Simulation summary

BaHI2 (space group C2/m) was studied in r²SCAN+rVV10, where its energy separation ΔE to the next valence band equals 0.14 eV.